formula; system; method; remark; result
RuCp2 adsorbed on bare C54-TiSi2(001); not dissociated, surface concentration 0.64E14 cm-2; rev-vdW-DF2; "not checked against measurements; partly dissociated, with a bond stretched by over 18%; the thin slab distorts; the surface is metastable, as it has a lower form; a bond of the surface opens"; binding energy to the surface (negative if bound) -2.52 eV
antiparallel MgCl₂/PtS₂ heterobilayer (MgCl₂ on top) at the midpoint between the AbC AcB and AbC BaC stackings; site letters run upward, cations lowercase and anions uppercase, layers constrained to equal in-plane lattice constants; DFT (LDA); not checked against measurements; "energy measured from that of the AbC AcB stacking sequence 12.69 meV per unit cell; spacing of the atomic planes bounding the van der Waals gap 3.087 Å; dipole potential step (upper vacuum relative to lower vacuum) 176.9 mV"